Calculated properties

HgSnSr in #186 / rev-vdW-DF2 / density of states within about 0.2 eV of the Fermi level 0.176 states/eV per atom
Co$_{2}$MnSn$_{3}$ in #65, -1% (100) biaxial strain / hybrid DFT (HSE06) (remark: doubtful: it relaxed to a cell whose proportions differ from the given one's by over 8%) / density of states within about 0.2 eV of the Fermi level 0.269 states/eV per atom / spin polarisation near the Fermi level 18.51 % / largest spin moment on one atom 4.029 μB / energy relative to the unstrained cell 1.695 meV/atom / mean in-plane stress, positive in tension -1.392 GPa
YTi2N3 in I4/mmm, at 1.5 GPa / revTPSS / density of states within about 0.2 eV of the Fermi level 0.400 states/eV per atom
AlCaGa$_{2}$Zn in #119, -1.5% (001) biaxial strain / DFT (LDA) / density of states within about 0.2 eV of the Fermi level 0.204 states/eV per atom
Au$_{2}$Cu$_{4}$Pt in #139 / LDA (VWN) / density of states within about 0.2 eV of the Fermi level 0.322 states/eV per atom
AuCd2GaO4 in I-42m / DFT-PBEsol / density of states within about 0.2 eV of the Fermi level 0.339 states/eV per atom
BiSbSc$_{2}$Zr$_{2}$ in #107 / r2SCAN+rVV10 / density of states within about 0.2 eV of the Fermi level 0.970 states/eV per atom
Al$_{4}$Cu$_{2}$Fe in #139 / optB86b-vdW / density of states within about 0.2 eV of the Fermi level 0.475 states/eV per atom